formula & symmetry & case & method & remark & surface energy σ [J/m2] \\
\hline
SrPt$_2$Al$_2$ & I4/mmm & (102)-oriented surface & r2SCAN meta-GGA & - & 1.2 \\
Sr2MgNi16 & R3m & (11-23) surface & r2SCAN meta-GGA & - & 1.6 \\
Fe10AlB3 & Fm-3m & (111) surface & r2SCAN meta-GGA & - & 2.4 \\
SrGa$_2$As$_2$O$_7$ & R32 & (11$\bar{2}$6)-oriented surface & r2SCAN meta-GGA & perhaps lowered by a distortion & 0.8 \\
ThNiAs$_2$ & P4/nmm & (101)-oriented surface & r2SCAN meta-GGA & perhaps lowered by a distortion & 1.1 \\
Ti$_2$GaGe$_3$ & Amm2 & (001)-oriented surface & r2SCAN meta-GGA & - & 1.2 \\
cadmium gallate (CdGa$_2$O$_4$) & Pnma & (001)-oriented surface, terminated at a different atomic plane & r2SCAN meta-GGA & - & 1.2 \\
ordered Cd$_{0.2}$Zn$_{0.8}$S & P3m1 & (11$\bar{2}$1)-oriented surface & r2SCAN meta-GGA & may be polar & 0.5 \\
calcium pyroniobate (Ca$_2$Nb$_2$O$_7$) & Fd$\bar{3}$m & (331)-oriented surface & r2SCAN meta-GGA & may be polar & 1.4 \\
MgBe2Te3 & Cmc21 & (310) surface & r2SCAN meta-GGA & - & 0.3 \\
CaBi$_2$ & Cmcm & (041)-oriented surface & r2SCAN+rVV10 & - & 0.6 \\
NiGeTeO$_6$ & P4$_2$nm & (100)-oriented surface & r2SCAN+U & - & 1.3 \\